Within rev-vdW-DF2, a substitutional B atom in the top layer of Mo(110) (remark: this method missed its lab check on pure metals) is found to have a formation energy of substitutional B at the Mo site relative to BH3(g) − 3/2 H2(g) and Mo(s) of -0.48 eV and an E_seg (vs. equivalent site 4.4 Å deep, negative when this site is preferred) of -1.26 eV.
Within r²SCAN+rVV10 on rescaled rev-vdW-DF2 geometries, H substituting for one Cu atom at a depth of 1.0 Å in Al-terminated θ-CuAl2(001) (H sits at the side of the vacancy, whose formation is included) (remark: the same calculation in rev-vdW-DF2 missed its lab check on pure metals) is found to have a substitution energy (H taken from gaseous ½ H2, Cu returned to solid Cu) of 1.13 eV and an E_seg (vs. equivalent site 3.5 Å deep, negative when this site is preferred) of -0.42 eV.
Within BEEF-vdW on rescaled rev-vdW-DF2 geometries, the NbSi2(10-12) slab with one O atom substituted at the Nb site 1.2 Å below its Si-terminated surface (off-site relaxation of O) (remark: the same calculation in rev-vdW-DF2 missed its lab check on pure metals) is found to have an E_sub (O from H2O(g) − H2(g), Nb to Nb(s)) of 1.70 eV and an E_seg (vs. equivalent site 4.1 Å deep, negative when this site is preferred) of -2.69 eV.
Mg in place of one Al atom 2.4 Å below the Al(111) surface was studied in rev-vdW-DF2 (remark: this method missed its lab check on pure metals), where its substitutional energy of Mg at the Al site (μ_Mg and μ_Al from the pure solids) equals 0.09 eV and its E_seg (vs. equivalent site 4.7 Å deep, negative when this site is preferred) equals 0.03 eV.
Within rev-vdW-DF2, Al in place of one Ni atom 5.0 Å below the Ni/Si-terminated NiSi(010) surface (axes b < a < c) (remark: this method missed its lab check on pure metals) is found to have a ΔE for host + Al(s) → host with Al replacing one Ni + Ni(s, ferromagnetic) of 1.98 eV.
Within RPBE on r²SCAN geometries, aluminum in place of an titanium atom in amorphous TiSi (mean across local environments, one per site) (remark: not checked against measurements; a learned potential made the glass) is found to have an E_sub (vs. bulk Al and bulk Ti) of 1.08 eV.
Ni in place of one Si atom 0.6 Å below the Ni-terminated δ-Ni2Si(100) surface (axes chosen so that b < a < c) was studied in BEEF-vdW on rescaled rev-vdW-DF2 geometries (remark: the same calculation in rev-vdW-DF2 missed its lab check on pure metals; the clean slab may be magnetic), where its E_sub (Ni replacing Si, vs. solid Si and FM solid Ni) equals 1.94 eV.
Within BEEF-vdW on rescaled rev-vdW-DF2 geometries, Ni in place of one Al atom 5.5 Å below the Al-terminated γ-TiAl(110) surface (indices of the four-atom cell) (remark: the same calculation in rev-vdW-DF2 missed its lab check on pure metals) is found to have an E_sub (Ni replacing Al, vs. solid Al and FM solid Ni) of 0.36 eV.
P in place of one Si atom in the top plane of the Si-terminated tetragonal MoSi2(112) surface was studied in r²SCAN+rVV10 on rescaled rev-vdW-DF2 geometries (remark: the same calculation in rev-vdW-DF2 missed its lab check on pure metals), where its formation energy of substitutional P at the Si site relative to PH3(g) − 3/2 H2(g) and Si(s) equals -0.53 eV and its E_seg (vs. equivalent site 4.4 Å deep, negative when this site is preferred) equals -0.47 eV.
Within RPBE on rescaled rev-vdW-DF2 geometries, the Mo3Si(110) slab with one Br atom substituted at the Mo site 0.6 Å below its Si-terminated surface (off-site relaxation of Br) (remark: the same calculation in rev-vdW-DF2 missed its lab check on pure metals; metastable, as the impurity lies lower away from the site) is found to have an E_f(Br_Mo) vs. HBr(g) − 0.5 H2(g) and solid Mo of 1.56 eV and an E_seg (vs. equivalent site 4.1 Å deep, negative when this site is preferred) of -3.65 eV.
a single Hf_Ir defect on a site 2.2 Å under the stepped (211) surface of Ir was studied in RPBE on rescaled rev-vdW-DF2 geometries (remark: the same calculation in rev-vdW-DF2 missed its lab check on pure metals), where its substitutional energy of Hf at the Ir site (μ_Hf and μ_Ir from the pure solids) equals -2.72 eV and its E_seg (vs. equivalent site 4.6 Å deep, negative when this site is preferred) equals -0.58 eV.
Within rev-vdW-DF2, the TaSi2(10-12) slab with one Zn atom substituted at the Ta site 1.2 Å below its Si-terminated surface (remark: this method missed its lab check on pure metals) is found to have a substitutional energy of Zn at the Ta site (μ_Zn and μ_Ta from the pure solids) of 1.65 eV and an E_seg (vs. equivalent site 4.2 Å deep, negative when this site is preferred) of -1.99 eV.
Within RPBE on rescaled rev-vdW-DF2 geometries, a single As-for-Al substitution in the surface plane of IrAl(110) with mixed Al/Ir termination (remark: the same calculation in rev-vdW-DF2 missed its lab check on pure metals) is found to have a formation energy of substitutional As at the Al site relative to AsH3(g) − 3/2 H2(g) and Al(s) of 0.44 eV and an E_seg (vs. equivalent site 4.4 Å deep, negative when this site is preferred) of -2.61 eV.
a single In_Ru defect on a site 2.3 Å under the stepped (10-15) surface of Ru was studied in RPBE on rescaled rev-vdW-DF2 geometries (remark: the same calculation in rev-vdW-DF2 missed its lab check on pure metals), where its formation energy of substitutional In at the Ru site relative to InH3(g) − 3/2 H2(g) and Ru(s) equals -0.72 eV and its E_seg (vs. equivalent site 3.9 Å deep, negative when this site is preferred) equals 0.01 eV.
Within RPBE on rescaled rev-vdW-DF2 geometries, I in place of one Al atom 4.0 Å below the Al-terminated Al3Ta(110) surface (remark: the same calculation in rev-vdW-DF2 missed its lab check on pure metals) is found to have an E_f(I_Al) vs. HI(g) − 0.5 H2(g) and solid Al of 5.05 eV.
the Ru_W defect 1.2 Å beneath the Si-terminated surface of tetragonal WSi2(112) was studied in BEEF-vdW on rescaled rev-vdW-DF2 geometries (remark: the same calculation in rev-vdW-DF2 missed its lab check on pure metals), where its substitutional energy of Ru at the W site (μ_Ru and μ_W from the pure solids) equals -0.79 eV and its E_seg (vs. equivalent site 5.1 Å deep, negative when this site is preferred) equals -0.40 eV.
a substitutional Ti impurity at a lattice site 4.3 Å beneath the (111) surface of Rh was studied in BEEF-vdW on rescaled rev-vdW-DF2 geometries (remark: the same calculation in rev-vdW-DF2 missed its lab check on pure metals), where its substitutional energy of Ti at the Rh site (μ_Ti and μ_Rh from the pure solids) equals -2.35 eV.
Within RPBE on rescaled rev-vdW-DF2 geometries, a substitutional Sb impurity at a lattice site 3.9 Å beneath the (100) surface of Pd (remark: the same calculation in rev-vdW-DF2 missed its lab check on pure metals) is found to have a formation energy of substitutional Sb at the Pd site relative to SbH3(g) − 3/2 H2(g) and Pd(s) of -2.94 eV.
Within BEEF-vdW on rescaled rev-vdW-DF2 geometries, C substituting for one Ni atom at a depth of 0.2 Å in Al/Ni-terminated NiAl(110) (off-site relaxation of C) (remark: the same calculation in rev-vdW-DF2 missed its lab check on pure metals) is found to have an E_sub (C vs. CH4(g) − 2 H2(g), Ni vs. FM solid Ni) of 3.80 eV and an E_seg (vs. equivalent site 4.2 Å deep, negative when this site is preferred) of -0.95 eV.
Within BEEF-vdW on rescaled rev-vdW-DF2 geometries, Hf in place of one Ti atom in the top plane of the Ti(0001) surface (remark: the same calculation in rev-vdW-DF2 missed its lab check on pure metals; magnetic, but relaxed without spin) is found to have a substitutional energy of Hf at the Ti site (μ_Hf and μ_Ti from the pure solids) of 0.05 eV.
Co/Si-terminated CoSi(100) with one Co atom 3.0 Å below the surface replaced by Cu was studied in RPBE on rescaled rev-vdW-DF2 geometries (remark: the same calculation in rev-vdW-DF2 missed its lab check on pure metals; the clean slab may be magnetic), where its ΔE for host + Cu(s) → host with Cu replacing one Co + Co(s, ferromagnetic) equals 1.09 eV.
Within BEEF-vdW on rescaled rev-vdW-DF2 geometries, F in place of one Ni atom in the top plane of the ferromagnetic Ni(111) surface (off-site relaxation of F) (remark: the same calculation in rev-vdW-DF2 missed its lab check on pure metals) is found to have a substitutional defect formation energy E_f (F source: gaseous HF − ½ H2, Ni sink: ferromagnetic solid Ni) of 0.43 eV and an E_seg (vs. equivalent site 4.0 Å deep, negative when this site is preferred) of -2.50 eV.
Within rev-vdW-DF2, Sb in place of one W atom 2.2 Å below the W(110) surface (remark: this method missed its lab check on pure metals) is found to have a formation energy of substitutional Sb at the W site relative to SbH3(g) − 3/2 H2(g) and W(s) of 0.89 eV and an E_seg (vs. equivalent site 4.4 Å deep, negative when this site is preferred) of 0.19 eV.
I substituting for one Rh atom at a depth of 0.2 Å in Al/Rh-terminated RhAl(110) (off-site relaxation of I) was studied in r²SCAN+rVV10 on rescaled rev-vdW-DF2 geometries (remark: the same calculation in rev-vdW-DF2 missed its lab check on pure metals), where its E_f(I_Rh) vs. HI(g) − 0.5 H2(g) and solid Rh equals -0.25 eV and its E_seg (vs. equivalent site 4.3 Å deep, negative when this site is preferred) equals -7.94 eV.